- cubic NiS [Fm-3m]: HISS D(E) averaged from about 0.4 eV below to about 0.4 eV above EF 0.466 states/eV per atom, highest zone-center phonon frequency of the computed cell 311.5 1/cm
- monoclinic MnNi10Sn [C2/m]: PBEsol D(E) averaged from about 0.4 eV below to about 0.4 eV above EF 1.240 states/eV per atom, spin polarization near EF -25.28 %, GH 88.59 GPa, Hill-averaged Young's modulus 232.1 GPa, largest on-site spin moment 3.175 μB, ν (Hill average) 0.310
- cubic Fe2GaV [Fm-3m]: PBEsol D(E) averaged from about 0.4 eV below to about 0.4 eV above EF 0.438 states/eV per atom, highest zone-center phonon frequency of the computed cell 318.3 1/cm
- tetragonal Au2ScZr [P4mm]: HSE06 D(E) averaged from about 0.4 eV below to about 0.4 eV above EF 0.726 states/eV per atom
- orthorhombic Au2SnTe3 [Cmc21]: r2SCAN+rVV10 D(E) averaged from about 0.4 eV below to about 0.4 eV above EF 0.265 states/eV per atom
- ZrReSn2S8 [C2/m]: HSEsol+SOC D(E) averaged from about 0.4 eV below to about 0.4 eV above EF 0.269 states/eV per atom
- tetragonal Al4HfV2 [I4/mmm]: r2SCAN D(E) averaged from about 0.4 eV below to about 0.4 eV above EF 0.526 states/eV per atom, highest zone-center phonon frequency of the computed cell 421.9 1/cm
- LaCo3Cu2 [P6/mmm]: WC D(E) averaged from about 0.4 eV below to about 0.4 eV above EF 0.946 states/eV per atom, spin polarization near EF -56.40 %, largest on-site spin moment 1.358 μB
- tetragonal BiIn2SbSn2 [P-4m2]: PBEsol D(E) averaged from about 0.4 eV below to about 0.4 eV above EF 0.466 states/eV per atom
- monoclinic In4Sc4TiZr3 [C2/m]: r2SCAN D(E) averaged from about 0.4 eV below to about 0.4 eV above EF 0.652 states/eV per atom, spin polarization near EF 17.27 %, highest zone-center phonon frequency of the computed cell 235.9 1/cm, largest on-site spin moment 1.703 μB
- YAl2 [P63/mmc]: HSE06 (remark: doubtful: the average over energy may be far from the value at the Fermi level itself, and can even change the other way) D(E) averaged from about 0.4 eV below to about 0.4 eV above EF 0.469 states/eV per atom
- tetragonal Ni2Si3V [P-4m2]: LDA D(E) averaged from about 0.4 eV below to about 0.4 eV above EF 0.661 states/eV per atom